Calculated properties

a-Ga-Zn-O (cation ratio Ga:Zn = 2:1), O atom (bonded to 2 Ga and 1 Zn; 2.85 Å from the defect) at an O vacancy holding one H (charge +1; as H on metal; the missing O was bonded to 3 Ga; nearest metals Ga at 1.7 Å, Ga at 2.1 Å, Ga at 3.0 Å, Ga at 3.0 Å and Zn at 3.1 Å) | DFT-r2SCAN (remark: not checked against measurements; a learned potential made the glass; without the cell's charged background, about 0.2 eV higher per unit of positive charge; with the core hole its sign may differ) | O 1s XPS binding energy shift (initial-state approximation) referenced to the mean of all O sites in the defect-free film 0.09 eV | initial-state O 1s core-level shift (CLS) from the same atom's binding energy in the pristine structure 0.05 eV
a-Ga-Zn-O (cation ratio Ga:Zn = 5:1), O atom (bonded to 2 Ga and 1 Zn; 2.68 Å from the defect) at an O vacancy holding two H (charge 0; as two H on metals; the missing O was bonded to 3 Ga; nearest metals Ga at 1.7 Å, Ga at 1.9 Å, Ga at 2.3 Å, Ga at 3.3 Å and Ga at 3.4 Å) | DFT-r2SCAN (remark: not checked against measurements; a learned potential made the glass; with the core hole its sign may differ) | O 1s XPS binding energy shift (initial-state approximation) referenced to the mean of all O sites in the defect-free film 0.29 eV | initial-state O 1s core-level shift (CLS) from the same atom's binding energy in the pristine structure 0.09 eV
amorphous 1:4:1 indium-gallium-zinc oxide, O atom (bonded to 2 In and 2 Ga; 2.94 Å from the defect) at an O vacancy (charge 0; the missing O was bonded to 2 Ga and 1 Zn; nearest metals Ga at 1.5 Å, Ga at 1.6 Å, Zn at 2.2 Å, Zn at 3.6 Å and Zn at 3.6 Å) | DFT-r2SCAN (remark: not checked against measurements; a learned potential made the glass; with the core hole its sign may differ) | O 1s XPS binding energy shift (initial-state approximation) referenced to the mean of all O sites in the defect-free film 0.51 eV | initial-state O 1s core-level shift (CLS) from the same atom's binding energy in the pristine structure -0.13 eV
a-In-Ga-O (cation ratio In:Ga = 1:2), O atom (bonded to 3 Ga; 2.47 Å from the defect) at an O vacancy holding two H (charge +2; as one H on metal and a hydroxyl; the missing O was bonded to 2 Ga; nearest metals Ga at 1.8 Å, Ga at 2.0 Å, Ga at 2.7 Å, In at 3.3 Å and In at 3.5 Å) | DFT-r2SCAN (remark: not checked against measurements; a learned potential made the glass; without the cell's charged background, about 0.2 eV higher per unit of positive charge; with the core hole its sign may differ) | O 1s XPS binding energy shift (initial-state approximation) referenced to the mean of all O sites in the defect-free film 0.17 eV | initial-state O 1s core-level shift (CLS) from the same atom's binding energy in the pristine structure 0.36 eV
a-In-Zn-O (cation ratio In:Zn = 1:2), O atom (neighbours Zn at 1.94 Å (which has 4 O), Zn at 2.03 Å (5 O), In at 2.11 Å (5 O), Zn at 2.11 Å (3 O); 2.76 Å from the defect) at interstitial H (charge -1; as H on metal; nearest metals Zn at 1.6 Å, Zn at 1.9 Å, In at 2.2 Å, Zn at 3.0 Å and In at 3.4 Å) | DFT-r2SCAN (remark: not checked against measurements; a learned potential made the glass; usually not the lowest form at this charge; without the cell's charged background, about 0.2 eV higher per unit of positive charge; with the core hole its sign may differ) | O 1s XPS binding energy shift (initial-state approximation) referenced to the mean of all O sites in the defect-free film 0.11 eV | initial-state O 1s core-level shift (CLS) from the same atom's binding energy in the pristine structure -0.34 eV
a-Ga-Zn-O (cation ratio Ga:Zn = 1:1), O atom (neighbours Ga at 1.83 Å (which has 4 O), Ga at 1.88 Å (4 O), Zn at 1.97 Å (5 O)), defect-free, melt-quenched sample 7 | DFT-r2SCAN (remark: not checked against measurements; a learned potential made the glass) | O 1s XPS binding energy shift (initial-state approximation) referenced to the mean of all O sites in the defect-free film 0.19 eV
amorphous 2:3:1 indium-gallium-zinc oxide, O atom (bonded to 2 In and 2 Ga; to 2 In and 1 Ga without the defect; 3.32 Å from the defect) at an O vacancy with one H 3.4 Å away (charge -1; as H on metal; the missing O was bonded to 2 In, 1 Ga and 1 Zn; the metals nearest to the vacant site are In at 1.5 Å, In at 1.8 Å, In at 2.6 Å, In at 2.8 Å and Ga at 3.4 Å) | DFT-r2SCAN (remark: not checked against measurements; a learned potential made the glass; metals trap two of the electrons, and in HSE06 such forms are almost never as stable as charge +1; without the cell's charged background, about 0.2 eV higher per unit of positive charge; with the core hole its sign may differ) | O 1s XPS binding energy shift (initial-state approximation) referenced to the mean of all O sites in the defect-free film 0.15 eV | initial-state O 1s core-level shift (CLS) from the same atom's binding energy in the pristine structure 0.23 eV
a-In-Ga-O (cation ratio In:Ga = 2:1), O atom (bonded to 2 In and 2 Ga; 2.70 Å from the defect) at an O vacancy holding one H (charge -1; as H on metal; the missing O was bonded to 1 In and 2 Ga; nearest metals In at 1.5 Å, Ga at 2.1 Å, Ga at 2.1 Å, In at 3.2 Å and Ga at 3.4 Å) | DFT-r2SCAN (remark: not checked against measurements; a learned potential made the glass; the structure isn't a minimum in HSE06; it may ionize in a larger cell; metals trap two of the electrons, and in HSE06 such forms are almost never as stable as charge +1; without the cell's charged background, about 0.2 eV higher per unit of positive charge; with the core hole its sign may differ) | O 1s XPS binding energy shift (initial-state approximation) referenced to the mean of all O sites in the defect-free film -0.27 eV | initial-state O 1s core-level shift (CLS) from the same atom's binding energy in the pristine structure -0.14 eV